DD-r²SCANH gives I(Cl) in MnK₄Cl₆ (space group Im3̄m, no. 229) (on 1 of 18 sublattice sites) a theoretical largest energy gap near the Fermi level of 6.287 eV, a theoretical HOMO-LUMO energy gap ΔE_HL of 6.287 eV, a cell spin magnetic moment of 15 μ_B and a largest on-site spin moment of 4.685 μ_B.

r2SCAN gives Ga₂PdRu(110) (space group Fm3̄m, no. 225) (8.5-Å-thick slab) a work function of 4.82 eV.

BEEF-vdW gives the (10-10) surface of Ti3Ni3Ge2Si (space group P-62m) (5.3 Å film) (remark: doubtful: it includes the strain energy of another functional's geometry) a surface formation energy of 2.22 J/m2.

N12 predicts that V(Sn)⁰ (site 4 of 4) in SiSn (space group P3m1, no. 156) (in the tin-rich limit, using a cell of 32 atoms) (remark: doubtful: it includes the strain energy of another functional's geometry) has an energy of formation of 3.31 eV.

PBEsol+DMFT predicts that Al₈Mo₂W(100) (space group C2/m, no. 12) (9.0-Å-thick slab) has a largest screened d-shell local moment in the paramagnetic phase of 0.447 μ_B, a largest instantaneous d-shell moment m_inst of 1.793 μ_B and a quasiparticle mass enhancement of 1.199.

M06-SX gives SnCs₂Cl₄I₂ (space group I4/mmm, no. 139) a conduction-band effective mass of 0.43 m0.

SevenNet-0 (machine-learned potential) predicts that Ba5ZnIn2 (space group Pbam) has a min. optical phonon freq. at Γ (imag. as negative) of 23.47 cm^-1.

r²SCAN+D3(BJ) predicts that Pb(Cu) in CuH₆N₂Br (space group C2/c, no. 15) (on 1 of 4 sublattice sites) has an energy of substitution of 0.59 eV.